DFT results

N12-SX gives GaAgP2S6 in #5 a mean electron mass of 0.43 m_e.
HSE12+SOC gives the cesium palladium bromide CsPdBr3 in #12 a mean electron mass of 3.22 m_e.
r2SCAN+rVV10 predicts that GeI2 in #166 has a mean electron mass of 0.30 m_e.
HSE06 predicts that GaHgZnNaO4 in #82 has a mean electron mass of 0.25 m_e.
PBEsol gives BaHfS3 in Cmcm a mean electron mass of 0.42 m_e.
r2SCAN+D3(BJ) predicts that a two-dimensional structure of Bi2SSeI2 in #6 (1 layer) has a mean electron mass of 0.29 m_e.
r2SCAN+D3(BJ)-ATM gives the potassium sodium iodide KNa4I5 in #71 a mean electron mass of 0.30 m_e.
optB88-vdW predicts that the magnesium cadmium titanium nitride MgCdTi2N4 in #7 has a mean electron mass of 1.25 m_e.
OFR2 gives CdSrAsI in #166 a mean electron mass of 0.14 m_e.
BEEF-vdW gives a sheet of ZrTiS4 in P2/m (2 layers) (remark: doubtful) a mean electron mass of 0.53 m_e.
r2SCAN+D3(BJ) predicts that the tungsten molybdenum selenide WMo4Se10 in #8 (remark: doubtful) has a mean electron mass of 0.62 m_e.
PBEsol predicts that Be2Si2AsP3 in C2 has a mean electron mass of 0.32 m_e.
optB88-vdW gives the magnesium silver gallium selenide Mg2AgGaSe4 in #121 a mean electron mass of 0.14 m_e.
optB88-vdW gives the indium bismuth sulfide InBiS in #12 a mean electron mass of 0.13 m_e.
r2SCAN predicts that K3CsTe2Cl8I4 in #115 has a mean electron mass of 0.46 m_e.
r2SCAN predicts that the potassium lithium tantalum oxide KLiTa2O6 in #146 has a mean electron mass of 0.89 m_e.